Task: estimate the r²SCAN+rVV10 shifted to the HSE06 gap result for LaI2Br (Cmcm).
Answer: index of refraction for a-polarized light (589 nm) 2.30, refractive index along the b axis at 589 nm 2.18 and refractive index along the c axis at 589 nm 2.35

Q: What does r²SCAN+U shifted to the HSE06 gap give for As2FeNaO7 (C2, #5)?
A: The refractive index at 589 nm for light polarized at 22° to a is 1.85, the refractive index (589 nm, 34° from c) is 1.88 and the refractive index along the b axis at 589 nm is 1.89.

Task: estimate the r²SCAN shifted to the HSE06 gap result for BLi5S4 (Pmmn, #59).
Answer: index of refraction for a-polarized light (589 nm) 2.05, refractive index along the b axis at 589 nm 2.11 and refractive index along the c axis at 589 nm 2.04

Task: estimate the r²SCAN shifted to the HSE06 gap + spin-orbit coupling result for BrIKLi (P3m1, #156).
Answer: refractive index for 589 nm light polarised normal to the c axis 1.73 and refractive index along the c axis at 589 nm 1.71